DFT results

Calculations on hexagonal Zr5Ge3 [P6_3/mcm] with SCAN yield a volume of 20 Å3/atom.